With GGA-PBEsol, we obtain for Sr₂HfTe₄ (Pbam, No. 55) a VRH shear modulus G of 18.59 GPa, a Young's modulus (Voigt–Reuss–Hill average) of 47.72 GPa, a Voigt-Reuss-Hill Poisson ratio ν_VRH of 0.284, a longitudinal sound velocity v_l (polycrystalline) of 3.177 km/s and a transverse elastic wave velocity in the polycrystal of 1.746 km/s.

With GGA-PBEsol, we obtain for Hf₂NbV₅S₁₂ (P1, No. 1) a VRH shear modulus G of 40.03 GPa, a Young's modulus (Voigt–Reuss–Hill average) of 98.56 GPa, a maximum zone-centre vibrational frequency of the computational cell of 435.9 1/cm, an excess enthalpy over a mechanical mixture of R3̄ HfNb₃S₆ and R3̄ HfV₃S₆ of 4.281 meV per atom, a Voigt-Reuss-Hill Poisson ratio ν_VRH of 0.231 and a longitudinal sound velocity v_l (polycrystalline) of 4.862 km/s.

With PET-OMat-S (machine-learned potential), we obtain for Y2ZnC (P63/mmc) a VRH shear modulus G of 18.60 GPa, a Young's modulus (Voigt–Reuss–Hill average) of 50.11 GPa, a second-order elastic constant C11 of 112.9 GPa, a second-order elastic constant C12 of 42.41 GPa, a second-order elastic constant C13 of 41.31 GPa and a second-order elastic constant C33 of 53.16 GPa.

Calculations on TiMoSi₂C₄ (P3m1, No. 156) with PET-OMat-S (machine-learned potential) yield a VRH shear modulus G of 70.28 GPa, a Young's modulus (Voigt–Reuss–Hill average) of 186.8 GPa, a second-order elastic constant C11 of 300.0 GPa, a second-order elastic constant C12 of 106.5 GPa, a second-order elastic constant C13 of 123.5 GPa and a second-order elastic constant C33 of 340.9 GPa.

With B3LYP, we obtain for Zn3SiGe2P6 (C2) a VRH shear modulus G of 54.26 GPa, a Young's modulus (Voigt–Reuss–Hill average) of 131.6 GPa, a maximum zone-centre vibrational frequency of the computational cell of 456.9 1/cm, an excess enthalpy over a mechanical mixture of P4̄m2 ZnGeP₂ and P4̄m2 ZnSiP₂ of -0.474 meV per atom, a Voigt-Reuss-Hill Poisson ratio ν_VRH of 0.212 and a longitudinal sound velocity v_l (polycrystalline) of 6.297 km/s.

Calculations on Sc₂AuAl₃ (R3̄m, No. 166) with MACE-MPA-0 (machine-learned potential) yield a VRH shear modulus G of 66.05 GPa, a Young's modulus (Voigt–Reuss–Hill average) of 164.8 GPa, a second-order elastic constant C11 of 191.9 GPa, a second-order elastic constant C12 of 63.13 GPa, a second-order elastic constant C13 of 64.69 GPa and a second-order elastic constant C33 of 212.4 GPa.

Calculations on Nb₅Fe (Cmmm, No. 65) with MACE-MPA-0 (machine-learned potential) yield a VRH shear modulus G of 42.64 GPa, a Young's modulus (Voigt–Reuss–Hill average) of 119.2 GPa, a Voigt-Reuss-Hill Poisson ratio ν_VRH of 0.398, a longitudinal sound velocity v_l (polycrystalline) of 5.456 km/s, a transverse elastic wave velocity in the polycrystal of 2.248 km/s and a Debye temperature (elastic) of 294.2 K.

Calculations on NbIrPb (F4̄3m, No. 216) with MACE-MPA-0 (machine-learned potential) yield a VRH shear modulus G of 56.25 GPa, a Young's modulus (Voigt–Reuss–Hill average) of 151.0 GPa, a second-order elastic constant C11 of 227.1 GPa, a second-order elastic constant C12 of 126.2 GPa, a second-order elastic constant C44 of 60.49 GPa and a Voigt-Reuss-Hill Poisson ratio ν_VRH of 0.343.